| Formula | Symmetry | Case | Method | Remark | Lowest principal value of the saddle's elastic dipole less the ground state's orientation average (positive if it expands the crystal) [eV] | Middle principal value of the saddle's elastic dipole less the ground state's orientation average (positive if it expands the crystal) [eV] | Highest principal value of the saddle's elastic dipole less the ground state's orientation average (positive if it expands the crystal) [eV] |
|---|---|---|---|---|---|---|---|
| rutile germania | - | interstitial vanadium diffusion, path: the lowest for long-range travel along one line, charge +3 | r²SCAN | the supercell may bias an open shell's anisotropy; not checked against measurements | -0.9 | 2.0 | 2.0 |
| CaF2 | Fm-3m | Pt migration by the interstitial mechanism, path: the lowest for long-range travel, charge 0 | r²SCAN | a rival form or path lies close; not checked against measurements | -5.4 | 1.2 | 2.6 |
| zinc-blende boron arsenide | - | interstitial tantalum diffusion, path: the lowest for long-range travel, charge +1 | HSE06 | not checked against measurements | -10.2 | 0.8 | 19.2 |